Calculations on the C54 titanium disilicide(100) surface (#70) (5.9 Å film) with LDA yield a surface formation energy of 2.5 J/m^2.
With EAM (force field), we obtain for the B11 ZrAg(110) surface (#129) (4.9 Å film) a surface formation energy of 1.3 J/m^2.
With PET-OMat-S (machine-learned potential), we obtain for the zinc-blende ZnS(110) surface (#216) (7.6 Å film) a surface formation energy of 0.4 J/m^2.
Calculations on the alpha-titanium(0001) surface (11.5 Å film) with WC (remark: doubtful: it includes the strain energy of another functional's geometry) yield a surface formation energy of 2.1 J/m^2. In the lab, Ti (P63/mmc) shows a mean surface energy of 1.7 J/m².
Calculations on the (010) surface of Pb3Sn2Se2Te3 (Imm2) (12.5 Å film) with SCAN (remark: doubtful: it includes the strain energy of another functional's geometry) yield a surface formation energy of 0.2 J/m^2.
Calculations on the (001) surface of rock-salt RbF (Fm-3m) (8.4 Å film) with SevenNet-l3i5 (machine-learned potential) yield a surface formation energy of 0.2 J/m^2.
With MACE-MPA-0 (machine-learned potential), we obtain for the α-cristobalite-like carbon dioxide(001) surface (#92) (8.5 Å film) a surface formation energy of -0.4 J/m^2.
Calculations on a (11-20)-oriented surface of indium aluminum phosphide In2AlP3 (#156) (8.1 Å film) with r2SCAN (remark: doubtful: it includes the strain energy of another functional's geometry) yield a surface formation energy of 0.8 J/m^2.
With PBEsol, we obtain for a (11-20)-oriented surface of titanium niobium carbide TiNbC2 (#166) (9.3 Å film) a surface formation energy of 3.7 J/m^2.
Calculations on the AlBAsSb(11-20) surface (#160) (7.8 Å film) with PET-MAD-S 1.6+D3(BJ) (machine-learned potential) yield a surface formation energy of 1.0 J/m^2.
Calculations on the (010) surface of SnSi2CGe2 (Imm2) (5.8 Å film) with LDA yield a surface formation energy of 1.2 J/m^2.
Calculations on a (0001)-oriented surface of dialuminum trisulfide (Al2S3) (#167) (10.9 Å film) with r2SCAN (remark: doubtful: it includes the strain energy of another functional's geometry) yield a surface formation energy of 0.3 J/m^2.